DFT results

a-SiO₂ with a surface OH coverage of 4.1 per nm², reaction [C2H3O2]* + MoOCl4 → Cl* + [C2H3O2]MoOCl3 at a full inhibitor layer of acetic acid (bound by AcOH + OH* → C2H3O2* + H2O; 3.4 per nm²), less one molecule per cell,, supercell area 1.45 nm², p_gas = 10 Pa by transition-state theory on optB88-vdW//r²SCAN+rVV10 (remark: not checked against measurements; from a constrained structure, not a true saddle; one patch of a glass that a learned potential made; the slab has a lower form; with estimated vibrations) → log10 of the net rate per site in s⁻¹ at 250 °C, for this reaction in the absence of competing ones -8.0, log10 of the net rate per site in s⁻¹ at 400 °C, for this reaction in the absence of competing ones -6.3, log10 of the net rate per site in s⁻¹ at 550 °C, for this reaction in the absence of competing ones -5.2